First-principles data

r²SCAN gives YPdAuZn [R3m] a shortest Pd–Zn bond length of 2.61 Å, a shortest Au–Zn bond length of 2.71 Å and a shortest Y–Pd bond length of 2.93 Å. r²SCAN+U predicts that BaNiO2 [Cmcm] has a splitting of the top two valence bands of 0.30 eV. r²SCAN predicts that Zr5Sn3B [P63/mcm] has a formation energy per atom of -0.7 eV/atom. r²SCAN shifted to the HSE06 gap gives CsMgZn$_3$P$_3$ [Pmm2, orthorhombic] a computed absorption onset energy minus bandgap of 1.02 eV, a direct-transition absorption onset at α = 10 × 10⁴ cm⁻¹ of 3.16 eV, a direct absorption coefficient at 589 nm of 0.59 per μm and an ideal solar cell efficiency η (thickness L = 0.5 μm, direct absorption) of 14.5 %. r²SCAN gives La$_2$Sc$_2$As$_2$O [I4/mmm, tetragonal] an ε$_2$^inter(0.5 eV) of 42, an ε$_2$^inter(0.75 eV) of 22, an ε$_2$^inter(1 eV) of 25, an ε$_2$^inter(1.25 eV) of 19, an ε$_2$^inter(1.5 eV) of 12 and an ε$_2$^inter(2 eV) of 5.8. r²SCAN gives Na2EuIO6 [P21/c] a magnitude of e²qQ/h at the I site of 17.6 MHz and a maximum iodine nuclear quadrupole resonance (NQR) frequency of 5.04 MHz. r²SCAN gives InZrF$_5$ [C2/c, monoclinic] an EFG V$_{zz}$ (In) of -4.91 ×10²¹ V/m², an EFG asymmetry parameter η at the In site of 0.73, a magnitude of e²qQ/h at the In site of 91.6 MHz, a maximum indium nuclear quadrupole resonance (NQR) frequency of 14.6 MHz, an EFG V$_{zz}$ (Zr) of 14.7 ×10²¹ V/m² and an EFG asymmetry parameter η at the Zr site of 0.29. r²SCAN gives Ti$_4$Zn$_2$In$_3$ [C2/m, monoclinic] a N(E$_F$) of 0.41 per eV per atom.